Computed values

Q: What does DD-RSH-CAM with spin-orbit coupling give for Sc2BrF5 (space group P4/mmm)?
A: The calculated electronic band gap is 7.84 eV.